a-InGaO (In:Ga = 1:1), O atom (bonded to 1 In and 2 Ga; to 1 In and 3 Ga without the defect; 3.82 Å from the defect) at interstitial H (charge -1; as a hydroxyl; nearest metals Ga at 2.4 Å, In at 2.5 Å, In at 2.6 Å, Ga at 2.6 Å and Ga at 2.8 Å) by HSE06 on r2SCAN geometries (remark: such values missed their lab check; a learned potential made the glass; it may ionize in a larger cell; metals trap two of the electrons, and in HSE06 such forms are almost never as stable as charge +1; includes a lasting rearrangement of the glass) => nuclear quadrupole coupling constant C_Q of ¹⁷O 5.18 MHz